Simulation summary

| Crystal | Space group | System | Theory | Result | experiment |
|---|---|---|---|---|---|
| AlSb | F-43m | +1.6% biaxial strain in the (001) plane | PBE0@PBE | computed direct band gap 2.625 eV | unstrained AlSb (F-43m): smallest direct gap 2.2 eV |
| Mn₃SnN | P-4m2 | - | MACE-MPA-0 (machine-learned potential) | ΔHf -0.2 eV/atom | - |
| Hf₂TaNbC₄ | Imma | Imma-ordered, unlike-pair fraction 62% | PET-MAD-S 1.6 (machine-learned potential) | bulk modulus B0 248 GPa | - |
| B2 IrAl | Pm-3m | - | GGA-PBE | mean atomic volume 14 Å³/atom | - |
| zirconium cobalt trihydride | Cmcm | biaxial ε∥ = -1.5%, (001) plane | GGA-PBE | net magnetic moment μ 0.1 μB per atom | - |
| PtCo3SnS2 | R-3m | - | RPBE | maximum site-projected spin moment 0.841 μB | - |
| HfPtS4 | P2/m | - | PBE+rVV10L | me* 0.46 m₀ | - |
| YInN₂ | R-3m | - | PET-MAD-S 1.6 (machine-learned potential) | lowest optical phonon frequency at Γ (imaginary shown as negative) 118.1 cm-1 | - |
| BST 50/50 | P4mm | (001) in-plane biaxial strain of +1.6%, no out-of-plane cell relaxation | PBE0+D3(BJ)-ATM | computed energy gap 4.0 eV | Ba0.5Sr0.5TiO3 (alloy, Pm-3m): optical gap 3.05 eV (film, spin-coated at 5500 rpm on Si, annealed at 850 C, Tauc plot from reflectance) |
| Ca₃Cr₄Ga₄ | I-43m | - | GGA-PBE | a-axis lattice constant 7.700 Å | - |
| Sb₄Te₃Se₃ | Cm | biaxial ε∥ = -1.5%, (001) plane | PET-OMAD-S (machine-learned potential) | E_strain 1.692 meV/atom; avg. in-plane stress (+ = tension) -0.666 GPa | - |
| wolfram | Im-3m | - | GGA-PBEsol | DOS within ~0.2 eV of EF 0.462 states/eV per atom; average band velocity magnitude at EF 8.222 10⁵ m/s; G_VRH 157.7 GPa; Young's modulus (Voigt–Reuss–Hill average) 407.4 GPa; single-crystal elastic constant C11 548.6 GPa; single-crystal elastic constant C12 213.8 GPa | shear modulus 150 GPa (soft), Young's modulus 407 GPa (wire), C11 501 GPa (cubic, single crystal, 293 K), C12 204.5 GPa (single crystal, 298 K) |